Calculated properties

O/GaAs(110) with 8.9 O atoms nm⁻² adsorbed on the originally clean surface, removal of one surface atom as Ga(g), 1.35 nm² supercell | r2SCAN+rVV10 (remark: not checked against measurements; a rebuilt layer, which a real surface needn't reach; an upper bound) | removal energy (at the easiest site found, with any ligands taken from the surface): 5.55 eV
MgO(111) after fluorination, with 13.1 bridging F/nm², plus 2.2 HF/nm² adsorbed, removal of one surface atom as H2O(g), 0.92 nm² supercell | RPBE//r2SCAN+rVV10 (remark: not checked against measurements; an upper bound) | removal energy (at the easiest site found, with any ligands taken from the surface): 1.93 eV
F- and NH-bearing amorphous Si3N4, restructured, with 1.7 HF/nm² adsorbed, removal of one surface atom as NH3(g), 1.16 nm² supercell | r2SCAN+rVV10 (remark: not checked against measurements; a rebuilt layer, which a real surface needn't reach; an upper bound; one patch of a glass that a learned potential made) | removal energy (at the easiest site found, with any ligands taken from the surface): 3.52 eV
H-passivated Ge(111) slab, one H per top Ge atom, with 1.6 HF per square nanometre adsorbed on it, removal of one surface atom as GeF2(g), 1.25 nm² supercell | RPBE//r2SCAN+rVV10 (remark: not checked against measurements; a rebuilt layer, which a real surface needn't reach; an upper bound) | removal energy (at the easiest site found, with any ligands taken from the surface): 1.57 eV
HCl/hydroxylated m-ZrO2(001), θ(HCl) = 5.6 nm⁻², bridging OH before adsorption 7.5 nm⁻², removal of one surface atom as ZrCl4(g), 1.07 nm² supercell | HSE06//r2SCAN+rVV10 (remark: not checked against measurements; a rebuilt layer, which a real surface needn't reach; an upper bound) | removal energy (at the easiest site found, with any ligands taken from the surface): 3.57 eV
bare Au(100) following iodine adsorption, 3.0 × 10¹⁴ cm⁻² I added, removal of one surface atom as AuI(g), 1.34 nm² supercell | RPBE//r2SCAN+rVV10 (remark: not checked against measurements; an upper bound) | removal energy (at the easiest site found, with any ligands taken from the surface): 1.79 eV
bare Ru(10-10) following iodine adsorption, 4.4 × 10¹⁴ cm⁻² I added, removal of one surface atom as RuI3(g), 0.92 nm² supercell | r2SCAN+rVV10 (remark: not checked against measurements; an upper bound; r2SCAN+rVV10's magnetism here may be an artefact) | removal energy (at the easiest site found, with any ligands taken from the surface): 10.85 eV
initially clean Si(100)-p(2×2) with buckled dimers after adsorption of 5.1 HCl molecules per nm², removal of one surface atom as SiCl2(g), 1.18 nm² supercell | r2SCAN+rVV10 (remark: not checked against measurements; a rebuilt layer, which a real surface needn't reach; an upper bound) | removal energy (at the easiest site found, with any ligands taken from the surface): 2.17 eV
H-saturated 4H-SiC(000-1) (one H on each topmost C) after 4.1 H/nm² of adsorption, removal of one surface atom as CH4(g), 0.98 nm² supercell | rev-vdW-DF2//r2SCAN+rVV10 (remark: not checked against measurements; a rebuilt layer, which a real surface needn't reach; an upper bound; on the hexagonally stacked one of this polytype's two terraces) | removal energy (at the easiest site found, with any ligands taken from the surface): 1.90 eV
O-modified H:Si0.5Ge0.5(100)-(2×1) (13.1 O adsorbed per nm², initially one H per dimer atom), removal of one surface atom as GeO(g), 1.23 nm² supercell | r2SCAN+rVV10 (remark: not checked against measurements; a rebuilt layer, which a real surface needn't reach; an upper bound; one random arrangement of the alloy) | removal energy (at the easiest site found, with any ligands taken from the surface): 3.79 eV
initially bare Rh(111), after adsorbing 5.4 I per nm², removal of one surface atom as Rh(g), 0.75 nm² cell | rev-vdW-DF2//r2SCAN+rVV10 (remark: not checked against measurements; an upper bound; r2SCAN+rVV10's magnetism here may be an artefact) | removal energy (at the easiest site found, with any ligands taken from the surface): 7.09 eV
rearranged form of fluorinated hexagonal La2O3(0001), with F, after replacing 0.8 O per nm² by 2 F each, removal of one surface atom as LaF3(g), 1.20 nm² supercell | rev-vdW-DF2//r2SCAN+rVV10 (remark: not checked against measurements; an upper bound) | removal energy (at the easiest site found, with any ligands taken from the surface): 5.78 eV